First-principles data

compound & space group & system & method & remark & ΔE$_{B}$(C 1s) relative to the perfect crystal (initial state, mean of 3 atoms 4.1 Å from the defect centre) [eV] \\
\hline
4H-CSi & P6$_{3}$mc, hexagonal & $\mathrm{Ga_{Si}}$–$\mathrm{S_{C}}$ center, 4H, q = +1, Si site with 4 C at 1.89–1.90 Å and C site with 4 Si at 1.89 Å & r2SCAN & such values missed their lab check & 0.58 \\